First-principles data

At the HSE06 + Boltzmann transport with a constant mean free path level, CaCu₄In in F4̄3m, #216 (r2SCAN structure) (remark: the same calculation in r2SCAN missed its lab check; the mean Hall coefficient's sign depends on the scattering that is assumed) shows a n_H(295 K) from the magnitude of the mean Hall coefficient of 5.69 ×10²² cm⁻³ and a Hall-effect mobility at 295 K per nm of carrier mean free path of 0.963 cm² V⁻¹ s⁻¹. At the HSE06 + Boltzmann transport with a constant mean free path level, LaNi₄Si in Cmmm, #65 (r2SCAN structure, axes c < a < b) (remark: the same calculation in r2SCAN missed its lab check) shows a n_H(295 K) from the magnitude of the mean Hall coefficient of 4.18 ×10²² cm⁻³ and a Hall-effect mobility at 295 K per nm of carrier mean free path of 1.10 cm² V⁻¹ s⁻¹. At the r²SCAN + Boltzmann transport with a constant mean free path level, CsCl-type ScCu (r2SCAN structure) (remark: this method missed its lab check; the bands' parts of the mean Hall coefficient nearly cancel, so unequal scattering could change even its sign) shows a n_H(295 K) from the magnitude of the mean Hall coefficient of 20.9 ×10²² cm⁻³ and a Hall-effect mobility at 295 K per nm of carrier mean free path of 0.320 cm² V⁻¹ s⁻¹. At the LAK + Boltzmann transport with a constant mean free path level, Y₅Ge₃ in P6₃/mcm, #193 (r2SCAN structure) (remark: the same calculation in r2SCAN missed its lab check) shows a n_H(295 K) from the magnitude of the mean Hall coefficient of 0.434 ×10²² cm⁻³ and a Hall-effect mobility at 295 K per nm of carrier mean free path of 3.32 cm² V⁻¹ s⁻¹. According to PBEsol + Boltzmann transport with a constant mean free path, Ti₃O in P312, #149 (r2SCAN structure) (remark: the same calculation in r2SCAN missed its lab check) has a n_H(295 K) from the magnitude of the mean Hall coefficient of 1.60 ×10²² cm⁻³ and a Hall-effect mobility at 295 K per nm of carrier mean free path of 1.09 cm² V⁻¹ s⁻¹. At the r²SCAN with spin–orbit coupling + Boltzmann transport with a constant mean free path level, pyrite-type AuSb₂ (r2SCAN structure) (remark: the same calculation in r2SCAN missed its lab check) shows a n_H(295 K) from the magnitude of the mean Hall coefficient of 4.37 ×10²² cm⁻³ and a Hall-effect mobility at 295 K per nm of carrier mean free path of 0.814 cm² V⁻¹ s⁻¹. According to r²SCAN + Boltzmann transport with a constant mean free path, Pd₅TlAs in P4/mmm, #123 (r2SCAN structure) (remark: this method missed its lab check; the bands' parts of the mean Hall coefficient nearly cancel, so unequal scattering could change even its sign) has a n_H(295 K) from the magnitude of the mean Hall coefficient of 4.19 ×10²² cm⁻³ and a Hall-effect mobility at 295 K per nm of carrier mean free path of 0.440 cm² V⁻¹ s⁻¹. According to HSE06 + Boltzmann transport with a constant mean free path, NbAu2 in P6/mmm (r2SCAN structure) (remark: the same calculation in r2SCAN missed its lab check; the lattice has imaginary phonons at 295 K in one or more functionals; so anisotropic that a polycrystal's value can lie far from the mean) has a n_H(295 K) from the magnitude of the mean Hall coefficient of 0.885 ×10²² cm⁻³ and a Hall-effect mobility at 295 K per nm of carrier mean free path of 3.80 cm² V⁻¹ s⁻¹. According to LAK + Boltzmann transport with a constant mean free path, BaMg2Ge2 in I4/mmm (r2SCAN structure) (remark: the same calculation in r2SCAN missed its lab check; the mean Hall coefficient's sign depends on the scattering that is assumed) has a n_H(295 K) from the magnitude of the mean Hall coefficient of 1.17 ×10²² cm⁻³ and a Hall-effect mobility at 295 K per nm of carrier mean free path of 0.715 cm² V⁻¹ s⁻¹. According to r²SCAN + Boltzmann transport with a constant mean free path, YAg₂ in I4/mmm, #139 (r2SCAN structure) (remark: this method missed its lab check) has a n_H(295 K) from the magnitude of the mean Hall coefficient of 6.73 ×10²² cm⁻³ and a Hall-effect mobility at 295 K per nm of carrier mean free path of 0.560 cm² V⁻¹ s⁻¹. At the HSE06 + Boltzmann transport with a constant mean free path level, Y₂Al in Pnma, #62 (r2SCAN structure, axes b < a < c) (remark: the same calculation in r2SCAN missed its lab check) shows a n_H(295 K) from the magnitude of the mean Hall coefficient of 5.28 ×10²² cm⁻³ and a Hall-effect mobility at 295 K per nm of carrier mean free path of 0.457 cm² V⁻¹ s⁻¹. According to r²SCAN with spin–orbit coupling + Boltzmann transport with a constant mean free path, Y₅Ir₂ in C2/c, #15 (r2SCAN structure, axes b < c < a) (remark: the same calculation in r2SCAN missed its lab check) has a n_H(295 K) from the magnitude of the mean Hall coefficient of 4.93 ×10²² cm⁻³ and a Hall-effect mobility at 295 K per nm of carrier mean free path of 0.268 cm² V⁻¹ s⁻¹. According to HSE06 + Boltzmann transport with a constant mean free path, CsCl-type PdIn (r2SCAN structure) (remark: the same calculation in r2SCAN missed its lab check) has a n_H(295 K) from the magnitude of the mean Hall coefficient of 9.32 ×10²² cm⁻³ and a Hall-effect mobility at 295 K per nm of carrier mean free path of 0.736 cm² V⁻¹ s⁻¹. At the LAK + Boltzmann transport with a constant mean free path level, Hf₄NiP in P4/mcc, #124 (r2SCAN structure) (remark: the same calculation in r2SCAN missed its lab check) shows a n_H(295 K) from the magnitude of the mean Hall coefficient of 1.93 ×10²² cm⁻³ and a Hall-effect mobility at 295 K per nm of carrier mean free path of 1.78 cm² V⁻¹ s⁻¹. At the HSE06 + Boltzmann transport with a constant mean free path level, gamma-PtBi₂ (r2SCAN structure) (remark: the same calculation in r2SCAN missed its lab check; without dispersion, so weakly bound layers or chains may lie too far apart) shows a n_H(295 K) from the magnitude of the mean Hall coefficient of 0.855 ×10²² cm⁻³ and a Hall-effect mobility at 295 K per nm of carrier mean free path of 2.46 cm² V⁻¹ s⁻¹. At the LAK + Boltzmann transport with a constant mean free path level, LaRu₄B₄ in P4₂/n, #86 (r2SCAN structure) (remark: the same calculation in r2SCAN missed its lab check) shows a n_H(295 K) from the magnitude of the mean Hall coefficient of 1.25 ×10²² cm⁻³ and a Hall-effect mobility at 295 K per nm of carrier mean free path of 2.72 cm² V⁻¹ s⁻¹.